Simulation summary

- AlNbO4 (aluminum orthoniobate) (#119): SevenNet-l3i5 (machine-learned potential) (remark: without LO-TO splitting) top optical phonon 646 cm⁻¹
- tetragonal barium dioxide, -1% biaxial strain in the (110) plane: MACE-MPA-0 (machine-learned potential) energy relative to the unstrained cell 1.900 meV/atom, mean in-plane stress, positive in tension -1.797 GPa
- Pt4TiSi3 (Pm): MACE-MPA-0 (machine-learned potential) volume 15.8 Å³ per atom
- SiAs2 (silicon diarsenide) (#205), on the lattice of SiP2: DFT (PBEsol) mean distance to the nearest neighbour 2.359 Å, mean distance from the As site to its 4 nearest neighbours 2.366 Å
- CaZrCo4Si4 (#12), -0.75% uniaxial strain along [010]: PET-OMat-S (machine-learned potential) energy relative to the unstrained cell 0.494 meV/atom, uniaxial stress, positive in tension -1.486 GPa
- Hf2ZrSnS8, sheet: DFT (LDA) electron affinity 5.82 eV
- In2GaP3 (#44): DFT (PBEsol) lattice constant a 4.043 Å, lattice constant b 12.15 Å, lattice constant c 5.744 Å, density 4.618 g/cm³, mean distance to the nearest neighbour 2.420 Å, shortest distance from P to its first shell of neighbours 2.355 Å
- ordered Cd0.5Zn0.5SiO3 (#146): MACE-MPA-0 (machine-learned potential) volume 10.7 Å³ per atom
- LiF (Fm-3m), at 10 GPa: GW (G₀W₀@PBE) calculated band gap 14.99 eV [measured: LiF (NaCl structure, Fm-3m) at ambient pressure: band gap 13.6 eV]
- GaAl5P3Sb3 (Cm), +2% uniaxial strain along [010]: DFT (LDA) volume 24.4 Å³ per atom
- wurtzite AlN (P63mc), on the lattice of GaN: DFT (PBEsol) lowest optical phonon at the zone centre (negative if imaginary) 233.2 cm⁻¹
- AgCuAs2Te2 (#31): PET-OMat-S (machine-learned potential) shear modulus (Hill average) 14.15 GPa, Young's modulus (Hill average) 38.56 GPa
- cubic perovskite magnesium metastannate: DFT (PBE) lowest optical phonon at the zone centre (negative if imaginary) -250.3 cm⁻¹
- MoNbN2 (#166): PET-OMAD-S (machine-learned potential) (remark: doubtful: it relaxed to a cell whose proportions differ from the given one's by over 8%) lowest optical phonon at the zone centre (negative if imaginary) -244.6 cm⁻¹
- CdHgS2 (R3m), -0.5% uniaxial strain along [11-20]: DFT (PBE) lattice constant c 20.63 Å, density 5.929 g/cm³, mean distance to the nearest neighbour 2.574 Å, shortest distance from Cd to its first shell of neighbours 2.568 Å, longest distance from Cd to its first shell of neighbours 2.572 Å, mean transverse strain 0.175 %
- CdHg5Te6 (C2): MACE-MPA-0 (machine-learned potential) energy of formation -0.17 eV per atom